Computed values

| crystal | symmetry | method | unit-cell parameter a [Å] | lattice parameter c [Å] | density [g/cm3] | average nearest-neighbor distance [Å] | min. Mg–1NN distance [Å] | longest Mg–X distance (X = first-shell neighbor) [Å] |
|---|---|---|---|---|---|---|---|---|
| MgCoO2 | R-3m, #166 | DFT (PBEsol) | 2.941 | 14.70 | 5.216 | 2.083 | 2.072 | 2.072 |